Computed values

RPBE gives NaLiS2 [P63/mmc, No. 194] (+1.6% uniaxial deformation along [1-100]) (remark: doubtful: the differences between the cells may be largely numerical noise or rounding) a hole mass (harmonic mean over directions) of 0.788 m_e. DFT (PBEsol) predicts that Cr3GaO [Pm-3m, No. 221] (at 5 gigapascals) has a lattice constant a of 3.760 Å, a density of 7.553 g/cm³, a mean distance to the nearest neighbour of 2.035 Å, a shortest distance from O to its first shell of neighbours of 1.880 Å, a longest distance from O to its first shell of neighbours of 1.880 Å and a change in volume of -1.942 %. DFT (r2SCAN) gives HfGeSi2O8 [P3m1, No. 156] (at 1.5 gigapascals) a volume of 20.4 Å³/atom. DFT (PBEsol) gives TaMo [Pm-3m] a density of states within about 0.2 eV of the Fermi level of 0.603 states/eV per atom and a mean Fermi velocity of 7.910 10⁵ m/s. revTPSS predicts that Mo2Si3C5 [P3m1, No. 156] (remark: doubtful: it includes the strain energy of another functional's geometry) has a formation energy of 0.14 eV/atom. DFT (PBEsol) gives a sheet of SnTe (tin(II) telluride) a mean distance to the nearest neighbour of 2.879 Å, a height between the outermost atoms of 3.128 Å, a lattice constant a of 4.466 Å and a mean distance from the Te site to its 5 nearest neighbours of 3.110 Å. TPSS gives AuAgAl [R3m] (on the lattice of AuAgIn) (remark: doubtful) a mean Fermi velocity of 9.221 10⁵ m/s. PET-OMat-S (machine-learned potential) gives Zn2Al2O5 [P63/mmc, No. 194] (at 8 gigapascals) a volume of 10.1 Å³/atom. DFT-LDA predicts that Zn4Te3S [Cm] has a volume of 25.0 Å³/atom. GFN1-xTB (tight binding) predicts that α-Si3N4 [P31c] (-0.5% biaxial strain in the (10-10) plane) has an energy relative to the unstrained cell of 0.596 meV/atom and a mean in-plane stress, positive in tension of -1.728 GPa. SevenNet-l3i5 (machine-learned potential) gives Sr2ZrSnO6 [P4/mmm, No. 123] a volume of 14.3 Å³/atom. PET-OMat-S (machine-learned potential) predicts that SrIn2Ag [P4/mmm, No. 123] (+1.5% uniaxial deformation along [100]) has a volume of 26.6 Å³/atom.